Calculated properties

VMo3S7Se (P3m1, #156), fixed TaMo3S7Se cell by rVV10 -> net moment 0.1 μB per atom
Y4S3O4 (Amm2, #38), at p = 4.5 GPa by HSE -> lattice constant a 8.032 Å, lattice constant b 3.723 Å, lattice constant c 11.85 Å, density 4.835 g/cm³, mean distance to the nearest neighbour 2.242 Å, shortest distance from Y to its first shell of neighbours 2.167 Å
B2 TiAl (Pm-3m) by MACE-MPA-0 (machine-learned potential) (remark: doubtful: the cell is unstable against strain in DFT) -> elastic constant C11 40.73 GPa, elastic constant C12 119.7 GPa, elastic constant C44 73.87 GPa
C32H16O6 (P2_1/c, #14), at p = 1 GPa by HSE06+D3(BJ) -> computed smallest direct gap 1.521 eV
Zr3TiBi4 (P3m1, #156) by HSE (remark: without LO-TO splitting) -> top optical phonon 219 cm⁻¹
InGa2AlP4 (I-4, #82) by HSE -> elastic Debye temperature 421.2 K
NbTa8 (I4/mmm, #139), fixed NbW8 cell by OFR2 -> density of states within about 0.2 eV of the Fermi level 1.190 states/eV per atom
In3Al2As3Sb2 (Imm2, #44) by PET-OMat-S (machine-learned potential) -> energy of formation -0.2 eV per atom
KNaBeGeCl6 (R3, #146), ε_biax = +1% in the (0001) plane by HSE -> computed band gap 5.3 eV
B2 TiRu, under +2.25% shear between [110] and [001] by r²SCAN -> density of states within about 0.2 eV of the Fermi level 0.223 states/eV per atom, mean Fermi velocity 7.446 10⁵ m/s, energy relative to the unstrained cell 2.158 meV/atom, shear stress 2.060 GPa
Li3Sn (Fm-3m, #225) by DFT-LDA -> elastic constant C44 41.00 GPa, Poisson's ratio (Hill average) 0.226, longitudinal speed of sound in a polycrystal 4.273 km/s, transverse speed of sound in a polycrystal 2.544 km/s, elastic Debye temperature 329.6 K
Ni2AgS4 (P2/m, #10), ε_biax = -2.4% in the (001) plane by GGA-PBEsol -> volume 16 Å³ per atom